Task: estimate the vdW-DF3-opt2 result for Cu3VS3Se in R3m (uniaxial [11-20] strain of -0.75%).
Answer: volume per atom 19.4 Å3/atom

Task: estimate the LDA result for HfTi2Ir9 in P-3m1.
Answer: volume per atom 14.1 Å3/atom

Task: estimate the PBEsol result for Rh3Al2In in P4/mmm.
Answer: volume per atom 14.2 Å3/atom

Q: What does PBEsol give for La6BiAsO12 in R-3?
A: The volume per atom is 17.0 Å3/atom.